compound  symmetry  system  method  result
LaPdZnPb2  I-4m2  -  HSE  lowest ω_opt(Γ) (< 0 if imaginary) -51.83 cm⁻¹
ordered Sn0.25Si0.25Ge0.5  No. 115  -  HSE  calculated Eg (direct) 0.726 eV
TiPtS2Se2  No. 164  -  rVV10  formation energy per atom -0.78 eV atom⁻¹
Ta3CN2  P-62m  -  GGA-PBEsol  ρλ along the c-axis 22.14 10⁻¹⁶ Ω m²
Y2ZnIn  No. 123  -  HSE  compression modulus 62 GPa
Sr2Au  No. 58  +2.4% biaxial strain in the (010) plane, other dimensions held  HSE  lowest ω_opt(Γ) (< 0 if imaginary) 20.83 cm⁻¹
Pb2TeCl2  No. 164  -  LDA  stiffness matrix element C13 46.77 GPa; stiffness matrix element C33 57.26 GPa; stiffness matrix element C44 29.57 GPa; isotropic Poisson ratio (VRH) 0.364; vL (polycrystal) 3.202 km s⁻¹; isotropic aggregate VS 1.480 km s⁻¹
HfV3  No. 225  -  GGA-PBEsol  lowest ω_opt(Γ) (< 0 if imaginary) 115.9 cm⁻¹
ordered Ta0.5Nb0.5SiP  No. 99  -  AM05  average DOS within approximately ±0.2 eV of the Fermi level 0.238 states/eV per atom
LiSn2Br5  No. 1  -  GW (G0W0@r²SCAN)  calculated electronic band gap 3.10 eV
SiC2As4  No. 224  -  r²SCAN  volume 69.9 Å³ per atom
AgAu5Sn2  No. 139  -  r²SCAN  lowest ω_opt(Γ) (< 0 if imaginary) 22.01 cm⁻¹